Simulation summary

compound & case & method & remark & isotropic ¹¹⁹Sn hyperfine coupling constant A$_{iso}$ [MHz] & A$_{dip}$(¹¹⁹Sn) (A∥ = A$_{iso}$ + 2A_dip) [MHz] \\
\hline
tetragonal rutile SnO$_{2}$ & Zn$_{\mathrm{Sn}}$-Sb$_{\mathrm{Sn}}$, charge 0, spin 1/2, about Cs symmetry, nucleus: Sn with 6 O at 2.01 to 2.08 Å, 4.69 Å from the atom with the most spin & r2SCAN on HSE06 geometries & the isotropic part lacks core polarization & 25.8 & 0.45 \\